DFT-PBEsol run on Cu3Sn [#139] finished: energy of formation = 0.0 eV/atom; vs experimental value: Cu3Sn (ε): formation enthalpy = -33 kJ/mol (298 K)
DFT-PBEsol run on PtIrAl2 [#119] finished: energy of formation = -0.7 eV/atom
PBEsol+D3(BJ) run on In4Al2NSb5 [#6] (remark: doubtful: it includes the strain energy of another functional's geometry) finished: energy of formation = 0.1 eV/atom
DFT-PBEsol run on Al2In3P4Sb [#160] finished: energy of formation = -0.2 eV/atom
DFT-PBEsol run on HfMn2O6 [#162] (remark: not the ground state) finished: energy of formation = -2.3 eV/atom
optB86b-vdW run on AuAg2Zn [#119] finished: energy of formation = -0.1 eV/atom
DFT (LDA) run on Sb4GaP4As [#44] (remark: doubtful: it includes the strain energy of another functional's geometry) finished: energy of formation = 0.3 eV/atom
PET-MAD-S 1.6 (machine-learned potential) run on vacancy-ordered double perovskite cesium hafnium iodide finished: energy of formation = -1.6 eV/atom
SCAN run on HfTa3C2N2 [P3m1] (remark: doubtful: it includes the strain energy of another functional's geometry) finished: energy of formation = -0.7 eV/atom
PET-OMat-S (machine-learned potential) run on Cu2RhAl3 [Cmmm] finished: energy of formation = -0.5 eV/atom
DFT (LDA) run on Cs3K3Br2ClI3 [#8] (remark: doubtful: it includes the strain energy of another functional's geometry) finished: energy of formation = -1.9 eV/atom
DFT-HSE06 run on MgPb2SnTe4 [P2/m] (remark: doubtful: it includes the strain energy of another functional's geometry) finished: energy of formation = -0.5 eV/atom